Computed values

Crystal, Symmetry, System, Theory, Result, observed
Cs2MgZnAs2, P-4m2, (001) surface, r2SCAN+rVV10, semilocal ionisation energy 1.26 eV; semilocal electron affinity 0.40 eV, -
MoGe2, P6222, -, r²SCAN, density 8.88 g/cm³; energy above competing phases 80 meV/atom; cohesive energy 4.53 eV/atom; states at Fermi level 0.08 per eV per atom, "MoGe2 (β, MoSi2 type, I4/mmm): density = 8.91 g/cm³ (X-ray)"
LiBaTeF, P4/nmm, -, r2SCAN+rVV10, calculated band gap 3.02 eV, -
MnGeTeO6, P312, -, r2SCAN+U, net moment 0.00 μB/atom, -
LuAc₂AlO₆, R3̄, -, r²SCAN, density 9.40 g/cm³; energy above competing phases 39 meV/atom; cohesive energy 6.85 eV/atom, -
CaSnSe2, Cmcm, -, HSE, calculated least direct gap 0.62 eV; calculated band gap with spin-orbit coupling 0.58 eV, -
KInO₂, R3̄m, -, r²SCAN, calculated band gap 2.84 eV, -
KRh₈Sb₅, P4/mmm, -, r²SCAN, shear modulus 37 GPa; Young's modulus 95 GPa, -